- Pb2GeSn in R-3m, #166: HISS density of electronic states g(E) within roughly 0.2 eV on either side of the Fermi level 0.096 states/eV per atom
- Mo3IrRhAl3 in P3m1, #156: LDA (remark: doubtful: the average over energy may be far from the value at the Fermi level itself, and can even change the other way) density of electronic states g(E) within roughly 0.2 eV on either side of the Fermi level 0.519 states/eV per atom
- Rh2LiSi2 in P4/mbm, #127, fixed Rh2PdSi2 cell: PBEsol density of electronic states g(E) within roughly 0.2 eV on either side of the Fermi level 0.235 states/eV per atom
- titanium monoxide in P-62m, #189: PBEsol density of electronic states g(E) within roughly 0.2 eV on either side of the Fermi level 0.152 states/eV per atom
- Nb4InGaC2 in P-6m2, #187: HISS density of electronic states g(E) within roughly 0.2 eV on either side of the Fermi level 0.348 states/eV per atom
- Co4CuAgAl2 in Cmmm, #65: WC density of electronic states g(E) within roughly 0.2 eV on either side of the Fermi level 1.346 states/eV per atom, spin polarisation in the vicinity of the Fermi level -75.48 %, maximum local spin moment 1.065 μ_B
- TaPt2 in Immm: MS-PBEl density of electronic states g(E) within roughly 0.2 eV on either side of the Fermi level 0.484 states/eV per atom, avg. Fermi velocity v_F 6.471 10⁵ m/s, ΔE (vs. I4/mmm phase) -18.03 meV atom⁻¹
- Gd2Co2Si5Ge in Amm2: r2SCAN density of electronic states g(E) within roughly 0.2 eV on either side of the Fermi level 0.283 states/eV per atom, spin polarisation in the vicinity of the Fermi level -0.01 %, maximum local spin moment 7.054 μ_B